Calculated properties

A pair made of nitrogen at the oxygen position and nitrogen at the oxygen position in monoclinic HfO$_2$ in P2$_1$/c, No. 14 (charge -1, spin 1/2, on the O site with 4 Hf at a mean 2.20 Å and the O site with 4 Hf at a mean 2.20 Å, about Ci symmetry, nucleus: Hf with 6 O at 2.06 to 2.27 Å and 1 N at 2.23 Å, 2.23 Å from the atom with the most spin, mean of 2 alike) was studied in hybrid DFT (HSE06) (remark: this charge is never the stable one; the isotropic part lacks core polarization), where its principal component of A(¹⁷⁷Hf) with the smallest absolute value equals 16.2 MHz, its principal component of A(¹⁷⁷Hf) with the second-largest magnitude equals 16.3 MHz and its ¹⁷⁷Hf HFC principal value A$_{ii}$ (greatest in magnitude) equals 26.4 MHz.